{"compound": "orthorhombic Mn2SrF6", "space_group": "Pbcn", "method": "r2SCAN+U", "magnetic moment per atom [μ_B/atom]": 0.00}
{"compound": "monoclinic RuAsP", "space_group": "P2/m", "method": "DD-r2SCANH with spin-orbit coupling", "difference between the lowest direct and fundamental band gaps (E_dir − Eg) in DD-r2SCANH [eV]": 0.68}
{"compound": "YIr3", "space_group": "R-3m", "method": "the RPA on a reaction (on r2SCAN's orbitals)", "RPA reaction energy for release of solid Y [eV per Y atom]": 2.45}
{"compound": "perovskite RuCaO3", "expt.": "band gap 0 eV (a metal, no gap)", "method": "r2SCAN+DMFT at 600 K, paramagnetic", "instantaneous on-site magnetic moment m_inst (DMFT) [μ_B]": 1.86, "local magnetic moment at long times in dynamical mean-field theory [μ_B]": 1.24, "paramagnetic DMFT band gap [eV]": 0.0}